formula & system & method & remark & result \\
\hline
NH$_2$ adsorbed on hydroxylated wurtzite ZnO(10-10), with 3.0 terminal OH, 3.0 bridging OH and 3.0 H$_2$O per nm² & molecular adsorption, coverage 0.75 nm⁻² & r²SCAN+rVV10 & - & shortest bond from adsorbate N to surface Zn 2.25 Å; largest change in N-H bond length on adsorption -0.005 Å \\
HNMe2 adsorbed on bare amorphous InGaZnO4 & molecular adsorption, coverage 0.86 nm⁻² & r²SCAN+rVV10 & one small patch, and a learned potential made the glass & shortest bond from adsorbate N to surface Zn 2.04 Å; shortest hydrogen bond (N-H···O, from the adsorbate's H to the acceptor) 2.04 Å; largest change in C-N bond length on adsorption 0.026 Å; largest change in N-H bond length on adsorption 0.017 Å; largest change in C-H bond length on adsorption -0.010 Å \\